Formula & Space group & Case & Theory & Remark & Substitution energy E_sub [eV] \\
\hline
cubic Ag₃AuSe₂ & I4₁32 & Mg_Au defect, sublattice concentration 1/4 & r2SCAN & - & -0.45 \\
monoclinic SrMnF₅ & C2/c & S_F defect (site 1 of 3), sublattice concentration 1/20 & HSE06 & not the ground state & 5.00 \\
tetragonal Y₂HfN₃ & I4/mmm & Ta_Y defect, sublattice concentration 1/10 & PET-OMat-S (machine-learned potential) & - & 1.60 \\
monoclinic V₅Al & C2/m & Ti_V defect (site 2 of 3), sublattice concentration 1/20 & r2SCAN & - & 0.11 \\
B11 TiAu & P4/nmm & Ni_Ti defect, sublattice concentration 1/16 & MACE-MPA-0 (machine-learned potential) & - & 1.11 \\
cubic Mo & Im3̄m & Rh_Mo defect, sublattice concentration 1/32 & PBEsol & - & 0.47 \\
SrMg2Rh & R3m & Ca substituting for Mg (site 1 of 2), 1 in 16 & r2SCAN & - & 0.28 \\
hexagonal Hf₂NiAl₃ & P6₃/mmc & Mo_Hf defect, sublattice concentration 1/12 & HSE06 & - & 0.38 \\
monoclinic HfSe₃ & P2₁/m & Lu_Hf defect, sublattice concentration 1/8 & HSE06+D3(BJ) & - & 0.31 \\
hexagonal BaCaNi₄Ge₂ & P6̄m2 & Mn_Ni defect (6-fold site), sublattice concentration 1/16 & PBEsol & - & 0.91 \\
Cs3Li2Br5 & Cm & I substituting for Br (3-fold site), 1 in 15 & MACE-MPA-0 (machine-learned potential) & - & 0.71 \\
tetragonal Hf₂Ge & I4/mcm & Pd_Hf defect, sublattice concentration 1/16 & r2SCAN & - & 1.59 \\
monoclinic CuAuF₅ & C2/c & Cl_F defect (next to 1 Au), sublattice concentration 1/20 & r²SCAN+rVV10 & doubtful: it includes the strain energy of another functional's geometry & 1.15 \\
SrTeO3 & P21/c & Bi substituting for Te, 1 in 8 & MACE-MPA-0 (machine-learned potential) & - & 0.85 \\
orthorhombic CaTi₂O₄ & Cmcm & Pt_Ca defect, sublattice concentration 1/6 & r²SCAN+SOC & doubtful: it includes the strain energy of another functional's geometry & 5.60 \\
Ti3NbGe8 & C222 & V substituting for Nb, 1 in 4 & PBEsol & - & 0.61 \\
TiNb3B4 & Pmm2 & Ga substituting for B (site 4 of 4), 1 in 16 & r2SCAN & - & 2.18 \\
orthorhombic BaSr₂Pd & Cmcm & Hf_Sr defect, sublattice concentration 1/12 & MS1 & doubtful: it includes the strain energy of another functional's geometry & 1.31 \\
Mg2Si & Fm-3m & Pb substituting for Mg, 1 in 16 & AM05 & doubtful: it includes the strain energy of another functional's geometry & 1.11 \\
hexagonal CrSi₂ & - & Zn_Si defect, sublattice concentration 1/18 & LDA & doubtful: it includes the strain energy of another functional's geometry & 0.96 \\
Y3Sc4N7 & R-3m & Zr substituting for Y (site 1 of 2), 1 in 9 & SevenNet-0 (machine-learned potential) & - & -0.38 \\
Cu2CdSiS4 & Pmn21 & Ga substituting for Si, 1 in 4 & PBEsol & - & 0.40 \\
Cr3Si-type Nb₃Rh & - & Sb_Rh defect, sublattice concentration 1/8 & PBEsol & - & 0.29 \\
trigonal TiSi₂ & P3₂12 & Ni_Ti defect, sublattice concentration 1/9 & PET-OMat-S (machine-learned potential) & - & 1.89 \\
D019 MoCo₃ & - & Hf_Mo defect, sublattice concentration 1/6 & PET-OMat-S (machine-learned potential) & - & -0.74 \\
GeSe2 & Fdd2 & Rh substituting for Ge (site 2 of 2), 1 in 12 & r²SCAN+rVV10 & - & 0.99 \\
orthorhombic H₂I₃ & Fdd2 & Te_I defect (site 1 of 2), sublattice concentration 1/18 & optPBE-vdW & doubtful: it includes the strain energy of another functional's geometry & -0.47 \\
rhombohedral Hf₃Zr₄N₇ & R3 & Se_N defect (site 2 of 3), sublattice concentration 1/14 & LDA & doubtful: it includes the strain energy of another functional's geometry & 4.99 \\
NaInTiF6 & P312 & Cl substituting for F, 1 in 18 & SevenNet-0 (machine-learned potential) & - & 2.06 \\
triclinic ZnIn₂S₂Se₂ & P1 & P_S defect (site 2 of 2), sublattice concentration 1/10 & LDA & doubtful: it includes the strain energy of another functional's geometry & 2.27 \\
Zr5MnSb3 & P63/mcm & Nb substituting for Zr (8-fold site), 1 in 20 & HSE06 & - & 0.77 \\
monoclinic Pb₄Hf₃TiO₁₂ & Pm & Sn_Pb defect (site 3 of 3), sublattice concentration 1/8 & r²SCAN+rVV10 & - & 0.34 \\